OFR2 run on CaPt₄Si₂ [No. 136], neutral interstitial Si, vs. pure elements, 28 atoms/cell (remark: doubtful: it includes the strain energy of another functional's geometry) finished: formation energy E_f = 1.62 eV
hybrid DFT (HSE06) run on CaCu₆O₈ [No. 225], neutral vacancy on the O sublattice, vs. pure elements, 30 atoms/cell (remark: doubtful: it includes the strain energy of another functional's geometry) finished: formation energy E_f = 1.25 eV
DFT-PBEsol run on HfNbZn₂ [No. 123], neutral vacancy on the Hf sublattice, vs. pure elements, 32 atoms/cell finished: formation energy E_f = 2.64 eV
DFT-PBEsol run on Ba₃Y₂MoO₉ [No. 164], neutral vacancy on the Ba sublattice (site 1 of 2), vs. pure elements, 30 atoms/cell finished: formation energy E_f = 8.56 eV
PET-OMat-S (machine-learned potential) run on Ga₅Al₂P₇ [No. 8], neutral Ga on the P site (site 4 of 7), vs. pure elements, 42 atoms/cell finished: formation energy E_f = 2.77 eV
DFT (r2SCAN) run on Ba4SrB3N6 [Im-3m], neutral Ba vacancy, 28-atom cell, from the pure elements finished: formation energy E_f = -0.35 eV
DFT-PBEsol run on Sc₂Ru₃In [No. 65], neutral vacancy on the Sc sublattice, vs. pure elements, 24 atoms/cell finished: formation energy E_f = 4.24 eV
DFT (r2SCAN) run on Ta₃NbC₂N₂ [No. 156], neutral vacancy on the N sublattice (next to 1 Nb and 3 Ta), vs. pure elements, 32 atoms/cell finished: formation energy E_f = 2.09 eV
hybrid DFT (HSE06) run on ordered Sn₀.₁₈₇₅Ge₀.₄₃₇₅Si₀.₃₇₅ [No. 8], neutral vacancy on the Sn sublattice (site 2 of 3), vs. pure elements, 32 atoms/cell (remark: doubtful: it includes the strain energy of another functional's geometry) finished: formation energy E_f = 2.20 eV
DFT (r2SCAN) run on NbVC [No. 156], neutral vacancy on the C sublattice (next to 6 V), vs. pure elements, 36 atoms/cell finished: formation energy E_f = 3.25 eV
MACE-MPA-0 (machine-learned potential) run on AgCuAsO₄ [No. 82], neutral Li at an interstitial site, vs. pure elements, 28 atoms/cell finished: formation energy E_f = -2.94 eV
hybrid DFT (HSE06) run on RhZn₇ [No. 225], neutral vacancy on the Zn sublattice (next to 2 Rh and 10 Zn), supercell size: 32 atoms, chemical potential limit: Rh-rich (remark: doubtful: it includes the strain energy of another functional's geometry) finished: formation energy E_f = 0.47 eV
hybrid DFT (HSE06) run on Sr₃SeF₃ [No. 148], neutral interstitial Se, vs. pure elements, 28 atoms/cell finished: formation energy E_f = -4.86 eV
DFT (r2SCAN) run on VGe2 [I4/mmm], neutral V vacancy, 27-atom cell, V-rich finished: formation energy E_f = 3.01 eV
r2SCAN+SOC run on Ta₂RhC [No. 166], neutral vacancy on the Ta sublattice, vs. pure elements, 28 atoms/cell (remark: doubtful: it includes the strain energy of another functional's geometry) finished: formation energy E_f = 3.52 eV
MACE-MPA-0 (machine-learned potential) run on La₂Pd₄AuAl₃ [No. 115], neutral Au on the Al site (5-fold site), vs. pure elements, 40 atoms/cell finished: formation energy E_f = 0.43 eV
SevenNet-0 (machine-learned potential) run on La₂Ir₄Sn₃Sb [No. 115], neutral vacancy on the Sn sublattice (4-fold site), vs. pure elements, 30 atoms/cell finished: formation energy E_f = 2.22 eV
DFT (r2SCAN) run on LaIrSb [No. 157], neutral vacancy on the Sb sublattice, vs. pure elements, 27 atoms/cell finished: formation energy E_f = 1.27 eV
DFT (r2SCAN) run on Ga₃B₅N₄As₄ [No. 8], neutral As on the Ga site (next to 2 N), vs. pure elements, 32 atoms/cell (remark: doubtful) finished: formation energy E_f = 1.78 eV
SOGGA run on Ta2Nb2TiC5 [R3m], neutral C vacancy (next to 3 Nb and 3 Ti), 40-atom cell, from the pure elements (remark: doubtful: it includes the strain energy of another functional's geometry) finished: formation energy E_f = 0.64 eV
PET-OMat-S (machine-learned potential) run on Zr2Se3Te, neutral Zr vacancy (next to 5 Se and 1 Te) in a sheet, 24-atom cell, from the pure elements finished: formation energy E_f = 5.19 eV
DFT (r2SCAN) run on PdAu₃Ag₅Sn₃ [No. 156], neutral vacancy on the Pd sublattice, vs. pure elements, 48 atoms/cell finished: formation energy E_f = 1.03 eV
vdW-DF3-opt1 run on ZrReSe4 [P-1], neutral Se interstitial, 36-atom cell, from the pure elements (remark: doubtful: it includes the strain energy of another functional's geometry) finished: formation energy E_f = 1.34 eV
hybrid DFT (HSE06) run on ZrTa₃C₄ [No. 47], neutral vacancy on the Ta sublattice (site 2 of 2), vs. pure elements, 32 atoms/cell (remark: doubtful: it includes the strain energy of another functional's geometry) finished: formation energy E_f = 5.44 eV